Calculated properties

* periclase (magnesia), substitutional Zn on the Mg site, charge +1, spin 1/2, about D2h symmetry, nucleus: Mg with 6 O at 2.06 to 2.23 Å, 2.23 Å from the atom with the most spin, mean of 2 alike: hybrid DFT (HSE06) ²⁵Mg quadrupolar coupling constant C_Q 5.24 MHz, nuclear quadrupole coupling asymmetry η 0.04, Voronoi atomic spin population ρ 0.003 electrons, s-orbital spin population in the atom's PAW sphere -0.001 electrons, integrated d spin density inside the atomic PAW sphere 0.001 electrons
* zincblende gallium(III) arsenide [F-43m, no. 216], vacancy–Mg complex (V_As–Mg_Ga), charge +1, spin 1/2, about C3v symmetry, nucleus: Mg with 3 As at 2.55 to 2.56 Å, part of the defect, 4.09 Å from the atom with the most spin: hybrid DFT (HSE06) (remark: this charge is never the stable one; not fully relaxed) ²⁵Mg quadrupolar coupling constant C_Q 16.7 MHz, nuclear quadrupole coupling asymmetry η 0.00, Voronoi atomic spin population ρ 0.143 electrons, s-orbital spin population in the atom's PAW sphere 0.002 electrons, spin-up minus spin-down p occupation in the atom's PAW sphere 0.008 electrons
* wurtzite gallium(III) nitride [P6_3mc, no. 186], Zn–Mg complex (Zn_Ga–Mg_Ga), charge 0, spin 1, about Cs symmetry, nucleus: Mg with 4 N at 2.02 to 2.09 Å, part of the defect, 2.09 Å from the atom with the most spin: DD-PBE0 on HSE06 geometries (remark: probably depends on the cell's size) ²⁵Mg quadrupolar coupling constant C_Q 7.87 MHz, Voronoi atomic spin population ρ 0.013 electrons
* orthorhombic hafnium dioxide [Pca2_1, no. 29], Mg–Mg complex (Mg_Hf–Mg_Hf), charge -1, spin 1/2, about C1 symmetry, nucleus: Mg with 6 O at 2.05 to 2.30 Å, part of the defect, 3.19 Å from the atom with the most spin: DD-PBE0 on HSE06 geometries (remark: this charge is never the stable one; the electron may be partly the host's own) ²⁵Mg quadrupolar coupling constant C_Q -7.76 MHz, Voronoi atomic spin population ρ 0.009 electrons
* 4H-carborundum, F–Mg complex (F_i–Mg_Si), 4H polytype, charge +1, spin 1, on the quasi-cubic site of Si, about Cs symmetry, nucleus: Mg with 1 F at 1.78 Å, 4 C at 2.03 to 2.23 Å and 3 Si at 2.55 to 2.58 Å, part of the defect, 2.12 Å from the atom with the most spin: hybrid DFT (HSE06) ²⁵Mg quadrupolar coupling constant C_Q 5.94 MHz, nuclear quadrupole coupling asymmetry η 0.43, Voronoi atomic spin population ρ 0.090 electrons, s-orbital spin population in the atom's PAW sphere -0.003 electrons, spin-up minus spin-down p occupation in the atom's PAW sphere 0.035 electrons, integrated d spin density inside the atomic PAW sphere 0.012 electrons
* HfZrO4 [Pc], Mg on Hf's site next to Ta on Hf's site, polar orthorhombic phase, Hf and Zr in alternate (001) planes, charge -2, spin 1/2, about C1 symmetry, nucleus: Mg with 6 O at 2.07 to 2.30 Å, part of the defect, 3.59 Å from the atom with the most spin: PBEsol on HSE06 geometries (remark: the sign means little, as η is near 1) ²⁵Mg quadrupolar coupling constant C_Q -4.79 MHz
* monoclinic zirconium oxide [P2_1/c, no. 14], Mg–C complex (Mg_Zr–C_O), charge 0, spin 1, on the O site with 3 Zr at a mean 2.09 Å, about C1 symmetry, nucleus: Mg with 6 O at 2.00 to 2.34 Å and 1 C at 2.40 Å, part of the defect, 2.4 Å from the atom with the most spin: DD-PBE0 on HSE06 geometries (remark: the sign means little, as η is near 1) ²⁵Mg quadrupolar coupling constant C_Q -3.76 MHz
* zincblende gallium(III) phosphide, vacancy–Mg complex (V_P–Mg_Ga), charge +1, spin 1/2, about C3v symmetry, nucleus: Mg with 3 P at 2.46 Å, part of the defect, 3.95 Å from the atom with the most spin: DD-PBE0 on HSE06 geometries (remark: this charge is never the stable one) ²⁵Mg quadrupolar coupling constant C_Q 17.8 MHz, Voronoi atomic spin population ρ 0.140 electrons
* θ-aluminium oxide [C2/m, no. 12], substitutional Mg on the Al site, charge +1, spin 1, on the Al site with 6 O at a mean 1.93 Å, about Cs symmetry, nucleus: Mg with 6 O at 1.94 to 2.12 Å, part of the defect, 2.11 Å from the atom with the most spin: PBEsol on HSE06 geometries ²⁵Mg quadrupolar coupling constant C_Q -7.32 MHz, Voronoi atomic spin population ρ -0.005 electrons
* cubic boron nitride, Mg–C complex (Mg_B–C_N), charge -1, spin 1/2, about C3v symmetry, nucleus: Mg with 3 N at 1.83 Å and 1 C at 1.88 Å, part of the defect, 1.88 Å from the atom with the most spin: r2SCAN on HSE06 geometries ²⁵Mg quadrupolar coupling constant C_Q 12.3 MHz, Voronoi atomic spin population ρ 0.089 electrons
* antiferrodistortive strontium titanium oxide, Mg–F complex (Mg_Ti–F_O), charge 0, spin 1/2, on the O site with 4 Sr and 2 Ti at a mean 2.49 Å, about C1 symmetry, nucleus: Mg with 5 O at 1.99 to 2.04 Å and 1 F at 2.02 Å, part of the defect, 2.04 Å from the atom with the most spin: r2SCAN on HSE06 geometries (remark: this charge is never the stable one; some of the distortion may be the host's own) ²⁵Mg quadrupolar coupling constant C_Q 4.28 MHz, Voronoi atomic spin population ρ -0.004 electrons
* C [Fd-3m], Mg on C's site next to Si on C's site, charge -1, spin 1/2, about Cs symmetry, nucleus: Mg with 9 C at 1.80 to 2.22 Å and 1 Si at 2.22 Å, part of the defect, 1.8 Å from the atom with the most spin: hybrid DFT (HSE06) ²⁵Mg quadrupolar coupling constant C_Q -16.8 MHz, nuclear quadrupole coupling asymmetry η 0.06, Voronoi atomic spin population ρ 0.025 electrons, s-orbital spin population in the atom's PAW sphere -0.002 electrons, spin-up minus spin-down p occupation in the atom's PAW sphere 0.011 electrons, integrated d spin density inside the atomic PAW sphere 0.019 electrons